DFT results

## Cu₂Si₃P₅ in Imm2, no. 44
DFT-r2SCAN results
formation energy: -0.24 eV/atom

## MgSiAsP in I2₁2₁2₁, no. 24
DFT-r2SCAN results
formation energy: -0.47 eV/atom

## TiSiAs in P4/nmm, no. 129
DFT-r2SCAN results
formation energy: -0.66 eV/atom

## LiAuS in Cmcm, no. 63
vdW-DF-cx results
formation energy: -0.65 eV/atom

## HfZrAsI₂ in P3m1, no. 156
optB86b-vdW results
formation energy: -0.97 eV/atom

## SmIr₃B₂ in P6/mmm, no. 191
DFT-r2SCAN results
formation energy: -0.74 eV/atom

## MnSn3Te4 in Pm-3m
r2SCAN+rVV10 results
formation energy: -0.30 eV/atom

## ReO₂ in P4/mmm, no. 123
DFT-r2SCAN results
formation energy: -1.09 eV/atom
experiment: ReO2 (phase not stated): formation enthalpy = -424.7 kJ/mol (298 K)

## Cs₂GeTeS₂ in C2/m, no. 12
r2SCAN+rVV10 results
formation energy: -1.04 eV/atom

## BaGaSbO in Pmn2₁, no. 31, NM calculation
DFT-r2SCAN results
formation energy: -1.66 eV/atom

## 2H-LiNbS₂
r2SCAN+D3 results
formation energy: -1.54 eV/atom

## RbPdPS₄ in I4/mcm, no. 140
r2SCAN+rVV10 results
formation energy: -0.73 eV/atom